DFT results

A beryllium-on-zinc substitution (BeZn) in ZnGa2O4 spinel (on 1 of 4 sublattice sites) was studied in DFT (r2SCAN), where its substitutional energy equals -1.37 eV.

Within hybrid DFT (HSE06), Y8C3NS4 in R-3m is found to have a density of states within about 0.4 eV of the Fermi energy of 0.127 states/eV per atom.

Within DFT (r2SCAN), an iron-on-zinc substitution (FeZn) in MgCdZnSe3 in #44 (on 1 of 5 sublattice sites) is found to have a theoretical maximum bandgap in the neighbourhood of the Fermi energy of 0.897 eV and a theoretical HOMO-LUMO gap of 0.897 eV.

the heazlewoodite-type Ni3Se2(10-10) surface (thickness t = 5.1 Å) was studied in MS1, where its density of states within about 0.2 eV of the Fermi energy equals 0.797 states/eV per atom.

The (110) surface of YbBr2 in Pnnm (9.3 Å film) was studied in r²SCAN+D4 (remark: 4f levels left out), where its theoretical Eg equals 4.88 eV.

A cobalt-on-platinum substitution (CoPt) (site 1 of 3) in Sr2Pt4Zn3Ga in #21 (on 1 of 12 sublattice sites) was studied in DFT-PBEsol, where its density of states within about 0.4 eV of the Fermi energy equals 0.420 states/eV per atom.

A lead-on-indium substitution (PbIn) (next to 3 Ag and 9 In) in Ag3In4Sn in #156 (on 1 of 16 sublattice sites) was studied in rev-vdW-DF2 (remark: doubtful), where its density of states within about 0.4 eV of the Fermi energy equals 0.384 states/eV per atom.

The neutral strontium self-interstitial (Sr_i) in LiSrCrF6 in #149 (27 atoms/cell) was studied in rev-vdW-DF2, where its total magnetization of the cell equals 11 μ_B and its largest single-site spin moment (m_max) equals 3.655 μ_B.

O substituting for N (site 1 of 3) in Ga3AlN3P in Pm (1 in 12) was studied in r²SCAN+D3(BJ), where its substitutional energy equals -0.90 eV.

the ScHfSn(100) surface in #129 (thickness t = 6.3 Å) was studied in rev-vdW-DF2, where its work function Φ equals 3.83 eV.

the TiMnFePt(110) surface in #216 (thickness t = 6.4 Å) was studied in optPBE-vdW (remark: doubtful), where its density of states within about 0.2 eV of the Fermi energy equals 0.962 states/eV per atom, its near-EF spin polarization equals -10.51 % and its largest single-site spin moment (m_max) equals 3.602 μ_B.

Fe2NiPt4In in #69 was studied in DFT (r2SCAN), where its average volume per atom equals 14.6 Å3/atom.